P21/c monoclinic Hf0.5Zr0.5O2 with 6.25% Gd and 6.25% Sc cation-site substitution and 3.12% compensating O-site vacancies, zero stress, one Hf14Zr14Gd2Sc2O62 special quasirandom structure (SQS)
functional: HSE06 on r2SCAN+rVV10 geometries
remark: not checked against measurements; the polar phase is strongly distorted; 4f levels left out
energy of the highest filled state with respect to the polar Pca2_1 phase's, with the anions as the alignment reference: 0.00 eV
CBO with respect to the polar Pca21 phase, aligned at the anions: -0.25 eV

tetragonal (P42/nmc) ZrO2 co-doped with La on 6.25% and Gd on 6.25% of the cation sites, with compensating vacancies on 3.12% of the O sites, zero stress, one Zr28La2Gd2O62 special quasirandom structure (SQS)
functional: HSE06 on r2SCAN+rVV10 geometries
remark: not checked against measurements; the polar phase is strongly distorted; 4f levels left out
energy of the highest filled state with respect to the polar Pca2_1 phase's, with the anions as the alignment reference: -0.10 eV
CBO with respect to the polar Pca21 phase, aligned at the anions: 0.21 eV

antipolar orthorhombic (Pbca) HfO2 with Lu on 18.8% of the cation sites and compensating vacancies on 4.69% of the O sites, stress-free, one quasi-random Hf26Lu6O61 cell
functional: HSE06 on r2SCAN+rVV10 geometries
remark: not checked against measurements; the polar phase is strongly distorted; a more distorted form of the stress-free polar phase is lower
energy of the highest filled state with respect to the polar Pca2_1 phase's, with the anions as the alignment reference: 0.04 eV
CBO with respect to the polar Pca21 phase, aligned at the anions: 0.10 eV

P21/c-phase Hf0.25Zr0.75O2 with an uncompensated oxygen-vacancy concentration of 3.12% of oxygen sites, zero stress, one Zr24Hf8O62 special quasirandom structure (SQS)
functional: HSE06 on r2SCAN+rVV10 geometries
remark: not checked against measurements
energy of the highest filled state with respect to the polar Pca2_1 phase's, with the anions as the alignment reference: 0.54 eV
CBO with respect to the polar Pca21 phase, aligned at the anions: -0.08 eV

silicon-doped HfO2, monoclinic P21/c polymorph, 6.25% cation-site doping, zero stress, one Hf30Si2O64 special quasirandom structure (SQS)
functional: HSE06 on r2SCAN+rVV10 geometries
remark: not checked against measurements
energy of the highest filled state with respect to the polar Pca2_1 phase's, with the anions as the alignment reference: 0.02 eV
CBO with respect to the polar Pca21 phase, aligned at the anions: -0.20 eV

(Ca, Ta) co-doped monoclinic ZrO2 (P21/c) with 3.12% Ca and 6.25% Ta on the cation sites, zero stress, one Zr29Ta2CaO64 special quasirandom structure (SQS)
functional: HSE06 on r2SCAN+rVV10 geometries
remark: not checked against measurements
energy of the highest filled state with respect to the polar Pca2_1 phase's, with the anions as the alignment reference: -0.02 eV
CBO with respect to the polar Pca21 phase, aligned at the anions: -0.14 eV